RPBE on rescaled r2SCAN geometries run on iridium in Fm-3m, cleavage fracture along a (111) sheet of H_i defects, 5.21 H per nm² or 1 per 3 primitive cells of the plane, neutral cell, cut between atomic planes 2.22 Å apart finished: change in the relaxed work of separation per H atom (its segregation energy from the crystal to the new surface, negative if it embrittles) = -1.48 eV, relative change in the relaxed work of separation (from the pure crystal's) = -29.0 %